Simulation summary

When K2FeGaO4 (Pc) is calculated with r²SCAN+U, the volumetric mass density is 3.53 g/cc and the signed distance to the hull of all other phases (positive above) is 27 meV/atom. When orthorhombic BaHgSiTe4 (I222) is calculated with r²SCAN, the volumetric mass density is 5.68 g/cc, the signed distance to the hull of all other phases (positive above) is 1 meV/atom and the cohesive energy is 3.04 eV atom⁻¹. We ran r²SCAN on hexagonal GdMgPd (P-62m) and found that its volumetric mass density is 7.24 g/cc, its signed distance to the hull of all other phases (positive above) is -19 meV/atom, its cohesive energy is 3.92 eV atom⁻¹ and its Fermi-level density of states is 0.64 per eV per atom. When tetragonal Ba3MnSe5 (I4/mcm) is calculated with r²SCAN+rVV10, the volumetric mass density is 5.32 g/cc, the signed distance to the hull of all other phases (positive above) is 81 meV/atom and the cohesive energy is 4.39 eV atom⁻¹. When hexagonal GdPd2Al3 (P6/mmm) is calculated with PBE, the volumetric mass density is 6.95 g/cc, the signed distance to the hull of all other phases (positive above) is -27 meV/atom, the cohesive energy is 4.41 eV atom⁻¹ and the Fermi-level density of states is 0.44 per eV per atom. We ran r²SCAN+U on FeO2 (R-3) and found that its volumetric mass density is 5.14 g/cc and its signed distance to the hull of all other phases (positive above) is 290 meV/atom. We ran r²SCAN+rVV10 on layered perovskite Rb2La2Ti3O10 and found that its volumetric mass density is 5.45 g/cc, its signed distance to the hull of all other phases (positive above) is -25 meV/atom and its cohesive energy is 6.50 eV atom⁻¹. As measured, KCoO2 (P4/nmm) has a density of 3.65 g/cm³ (tetragonal, powder, directly measured, not X-ray density). We ran r²SCAN on tetragonal KCoO2 (P4/nmm) and found that its volumetric mass density is 3.81 g/cc and its cohesive energy is 4.28 eV atom⁻¹. We ran r²SCAN on orthorhombic RbCuHfTe3 (Cmcm) and found that its volumetric mass density is 6.36 g/cc, its cohesive energy is 3.88 eV atom⁻¹ and its Fermi-level density of states is 0.02 per eV per atom. When Th (Fm-3m) is measured, the cohesive energy is 602 kJ/mol (sublimation enthalpy to atoms). When Th (cubic, Fm-3m) is measured, the density is 11.7 g/cm³ (298 K). We ran r²SCAN on Th (Fm-3m) (no spin) and found that its volumetric mass density is 12.04 g/cc, its cohesive energy is 5.94 eV atom⁻¹ and its Fermi-level density of states is 1.155 per eV per atom. Experimentally, UO3 (P212121) has a density of 8.85 g/cm³ (η, X-ray). We ran r²SCAN on η-uranic oxide and found that its volumetric mass density is 8.80 g/cc, its signed distance to the hull of all other phases (positive above) is -69 meV/atom and its cohesive energy is 6.71 eV atom⁻¹. We ran r²SCAN on tetragonal Pt5InSi (P4/mmm) and found that its volumetric mass density is 16.69 g/cc, its signed distance to the hull of all other phases (positive above) is -24 meV/atom, its cohesive energy is 5.67 eV atom⁻¹ and its Fermi-level density of states is 0.42 per eV per atom.